NaLiZrSe3 (sodium lithium zirconium selenide) (C2/m, No. 12); DFT-r2SCAN; theoretical density 4.413 g/cm3; ⟨d_NN⟩ 2.743 angstrom; a-axis lattice constant 6.870 angstrom; unit-cell parameter b 11.72 angstrom; lattice constant c 7.049 angstrom; β angle of the conventional unit cell 108.3 °
NbV2Mo intermetallic (C2, No. 5); DFT-HSE06; mean density of states in a window of roughly ±0.4 eV centred on E_F 0.839 states/eV per atom; alloy formation enthalpy from the Immm parent compounds V3Mo and Nb3Mo 51.23 meV/atom
Y2Ni2Te (yttrium nickel telluride) (P-6m2, No. 187); DFT-HSE06 (remark: doubtful: it includes the strain energy of another functional's geometry); E_f -0.84 eV/atom
CsGeSb (P3m1, No. 156); MACE-MPA-0 (machine-learned potential); E_f -0.25 eV/atom
Ru3Ni2Al5 intermetallic (P2/m, No. 10); AM05; mean density of states in a window of roughly ±0.2 eV centred on E_F 0.249 states/eV per atom
MgCdSTe (P3m1, No. 156), uniaxial strain ε = -0.5% along [0001]; DFT-HSE06; a-axis lattice constant 4.365 angstrom; lattice constant c 7.049 angstrom; theoretical density 4.231 g/cm3; ⟨d_NN⟩ 2.557 angstrom; smallest first-neighbour distance of sulfur 2.434 angstrom; maximum first-shell bond length around sulfur 2.622 angstrom
In3P2Sb (P-4m2, No. 115); PET-MAD-S 1.6+D3(BJ) (machine-learned potential); volume per atom 28.1 Å³/atom
CoBiS (cobalt bismuth sulfide) (Pmn21, No. 31); DFT-HSE06; arithmetic mean of the Voigt and Reuss shear moduli 75.22 GPa; Young's modulus E in the Hill approximation 182.2 GPa; polycrystalline Poisson's ratio ν (Hill average) 0.211; polycrystalline P-wave velocity 4.729 km s⁻¹; speed of sound (shear waves, polycrystal) 2.862 km s⁻¹; θ_D from the mean sound velocity 358.8 K
Ga7Sb5As2 (R3m, No. 160), at 4 GPa; DFT-r2SCAN; relative volume change -5.914 %
CaRh2GaGe (calcium rhodium gallium germanide) (I4mm, No. 107); DFT-PBEsol; bulk modulus K 110 GPa
La2PdAgGe2 (lanthanum palladium silver germanide) (P-6m2, No. 187); DFT-PBEsol; bulk modulus K 83 GPa
MgZnO2 (magnesium zinc oxide) (R3m, No. 160), at 2 GPa; DFT-r2SCAN; relative volume change -1.386 %